Hf2ZrSe4Te2 (C2/m)
functional: PBE+D3(BJ)
unit cell dimension a: 14.33 Å
unit-cell edge length b: 3.770 Å
cell length c: 9.011 Å
ρ: 7.238 g/cm^3
average distance from each atom to its closest neighbor: 2.708 Å
∠(a, c) of the conventional cell: 106.1 °

RhCo (P-6m2), (11-20) surface, 5.3 Å film
functional: PET-OMat-S (machine-learned potential)
surface formation energy: 2.40 J/m²

NiPtAl14 (Cmmm)
functional: r²SCAN
formation enthalpy: -0.20 eV per atom

Sn3Si5C4 (Pm)
functional: r²SCAN
formation enthalpy: 0.61 eV per atom

Sc3Y2AlN6 (#5)
functional: PBE
formation enthalpy: -1.58 eV per atom

C (carbon) (#227), (1 1 1) facet, 6.2 Å thick hydrogen-passivated film
functional: HSE06@PBE
EA: 0.75 eV

PbSnO2 (#99), sheet, 1L
functional: LDA
CBM effective mass: 0.48 m_e

AuAl (P21/m), (010) surface, 8.7 Å film
functional: PBE
DOS within ~0.4 eV of EF: 0.330 states/eV per atom

CoSe (cobalt(II) selenide) (#129), sheet, 1L
functional: LDA
remark: doubtful: the average over energy may be far from the value at the Fermi level itself, and can even change the other way
DOS within ~0.2 eV of EF: 1.141 states/eV per atom

Ga3AsPN (#4)
functional: LDA
formation enthalpy: -0.45 eV per atom

NiCu5 (0 1 0) surface (#65), 15.9 Å thick film
functional: optB88-vdW
remark: doubtful: it includes the strain energy of another functional's geometry
surface formation energy: 1.84 J/m²

TiSn3O8 (#21), neutral vacant O site (Va(O)) (site 2 of 3), 36-atom simulation cell
functional: r2SCANh
computed largest energy gap near the Fermi level: 2.857 eV
computed HOMO-LUMO gap: 2.857 eV

AuGaAl (1 1 0) surface (#216), 6.5 Å thick film
functional: PBE
DOS within ~0.2 eV of EF: 0.408 states/eV per atom

AlInCO (11-20) surface (#156), 3.5 Å thick film
functional: PBEsol
ionization potential (IP): 5.37 eV

BiSbS3 (#62), sheet, 1L
functional: PBE+D3(BJ)
cleavage energy: 0.62 J/m²

CSi3 (#160), As substituting for Si (As(Si)) (next to 3 C), 1/21 substitution
functional: PBE
unit cell dimension a: 3.481 Å
cell length c: 17.50 Å
mean dopant-site bond length (CN = 3): 2.421 Å
atomic volume change ΔΩ/Ω0: 3.303 %

TaRhTe3S, sheet
functional: RPBE
remark: doubtful: it includes the strain energy of another functional's geometry
formation enthalpy: -0.54 eV per atom

L12 MnPt3 (1 1 1) surface (#221), 4.5 Å thick film
functional: PBEsol
work function φ: 5.28 eV

Cs4HfZrIBr11 (#8)
functional: r²SCAN
remark: doubtful: it includes the strain energy of another functional's geometry
formation enthalpy: -2.01 eV per atom

cubic KBH4 (F-43m), (001) surface, 10.0 Å film
functional: HSE06
EA: 0.69 eV

NbP (niobium phosphide) (#109), (1 1 0) facet, 5.9 Å thick film
functional: PBEsol
surface formation energy: 2.49 J/m²

TiVGe2Si2 (1 0 0) surface (#5), 8.3 Å thick film
functional: r²SCAN
computed band-gap energy: 0.00 eV

rhombohedral antimony (#166), Si substitutional (Si(Sb)), 1/32 substitution
functional: r2SCAN+rVV10
remark: doubtful: it includes the strain energy of another functional's geometry
substitution energy: 0.67 eV

ordered W0.5Mo0.5N (#156)
functional: PET-OMat-S (machine-learned potential)
wavenumber of the lowest-lying optical phonon at the Brillouin zone centre (negative if imaginary): 83.35 cm-1